Calculations on ordered Si0.5Ge0.125Sn0.375 (space group Cmm2, orthorhombic) (biaxially strained by +4.5% in the (001) plane, cell otherwise fixed) with WC+SOC yield a density of states within about 0.2 eV of the Fermi level of 0.053 states/eV per atom.